Computed values

Cs2ZnS2 (Ibam)
functional: r2SCAN
volume: 32.4 Å3/atom

Cs2HfF4Br2 (C2/m), +2% biaxial strain in the (001) plane
functional: r2SCAN
volume: 28.9 Å3/atom

Li4RuO4 (I4/m)
functional: SevenNet-l3i5 (machine-learned potential)
volume: 10.8 Å3/atom

Ti5Pd (P4/mmm, no. 123), +1.6% uniaxial strain along [001]
functional: r2SCAN
volume: 16.8 Å3/atom

FePSe (Immm)
functional: PET-OMat-S (machine-learned potential)
volume: 15.0 Å3/atom

WTi2IrO8 (Cmm2, no. 35), -0.75% uniaxial strain along [001]
functional: PBEsol
volume: 10.7 Å3/atom

Hf3AlN (Cmcm)
functional: r2SCAN
volume: 16.6 Å3/atom

SnCdTeSe (P4/mmm, no. 123)
functional: PBEsol
volume: 26.6 Å3/atom